Calculated properties

We ran LDA on Ta on the Ti site (site 2 of 2) in GaTi₈C₄ in C2/m (1 in 16) and found that its DOS within ~0.4 eV of EF is 0.613 states/eV per atom. We ran HSE06 on Ge7S2Te5 in Cm and found that its calculated widest DOS gap near the Fermi level EF is 0.776 eV and its calculated electronic gap between occupied and empty levels is 0.776 eV. When the (110) surface of Heusler HfPd2Sn in Fm-3m (6.9 Å film) is calculated with HSE06, the calculated VBM–CBM gap is 0.00 eV. When a neutral missing Pt atom in Ag₅Pt₄ in I4/mmm (27-atom cell) is calculated with r2SCAN, the average outward breathing displacement of the defect's nearest neighbours is -0.036 angstrom and the maximum host-atom displacement is 0.183 angstrom. When SnCdNa₂Se₄ in I4̄2m is calculated with PET-OMAD-S (machine-learned potential), the atomic volume is 24.5 Å³ per atom. We ran PET-MAD-S 1.6 (machine-learned potential) on the TlAt (001) surface in Fm3̄m (10.5 Å film) and found that its surface energy is 0.08 J/m². We ran HSE12 on the Pd₂Pt₅Mg (100) surface in I4/mmm (5.8 Å film) (remark: doubtful: it includes the strain energy of another functional's geometry) and found that its surface energy is 1.95 J/m². When Pt substituting for Ir in ZrIrCoZn in F-43m (1 in 8) is calculated with r2SCAN (remark: doubtful: the cells may be in different spin or electronic states, so their differences needn't come from the stated change), the lattice constant a is 6.214 angstrom, the average distance from the dopant site to its 8 nearest neighbors is 2.710 angstrom and the relative change in mean atomic volume is 2.012 %. We ran SevenNet-l3i5 (machine-learned potential) on PdCs₂H₄ in P4₂/mnm and found that its compression modulus is 9 GPa. We ran PBEsol on a neutral missing O atom in CrCuO₂ in Cmcm (32-atom cell) and found that its average outward breathing displacement of the defect's nearest neighbours is -0.145 angstrom and its maximum host-atom displacement is 0.326 angstrom. We ran PBEsol+DMFT on W₂V in I4/mmm and found that its largest long-lived d-shell local moment in the paramagnetic state is 0.000 Bohr magnetons, its highest instantaneous on-site magnetic moment of the d electrons is 1.780 Bohr magnetons and its quasi-particle mass in units of the bare band mass is 1.078. We ran HSE06 on a neutral As vacancy (site 3 of 5) in GaAl6P2As5 in R3m (42-atom cell) (remark: doubtful) and found that its calculated widest DOS gap near the Fermi level EF is 0.549 eV, its total spin magnetic moment of the cell is 0.500 Bohr magnetons and its maximum local spin moment is 0.035 Bohr magnetons.